single F atom inserted into amorphous Ta50N32O18, in one cell, at the highest saddle of the easiest endless path, with nearby atoms O 2.14, Ta 2.20, O 2.33, O 2.34, Ta 2.35, Ta 2.41 Å away, without zero-point energy; r²SCAN (remark: not checked against measurements; a site's energy may be too low, if the glass itself settled; a cell of the glass isn't fully settled; the settled glass's own saddles weren't calculated, which makes the barrier unsure; a most stable site has a host atom moved to another place, and a lower one may have been missed; for H in metallic glasses such barriers are mostly above the measured ones; a learned potential made the glass); activation energy of diffusion 3.72 eV
an extra C atom in amorphous Ti42C17N41, in one cell, at the highest saddle of the easiest endless path, with nearby atoms N 1.37, Ti 2.12, Ti 2.16, Ti 2.68 Å away, without zero-point energy; PBEsol on rescaled r2SCAN geometries (remark: not checked against measurements; a most stable site has a host atom moved to another place, and a lower one may have been missed; one hop may have a higher saddle; an unconverged hop may be higher; exchange with the host's own atoms wasn't searched, and may be easier; for H in metallic glasses such barriers are mostly above the measured ones; a learned potential made the glass); activation energy of diffusion 1.88 eV